First-principles data

When the (100) facet of orthorhombic potassium metaniobate (KNbO3) in Amm2, no. 38 is calculated with DD-RSH-CAM, with the vacuum from r²SCAN, the ionization energy (IE) calculated with the DD-RSH-CAM hybrid functional is 6.34 eV and the electron affinity (EA) from the DD-RSH-CAM hybrid functional is 1.96 eV.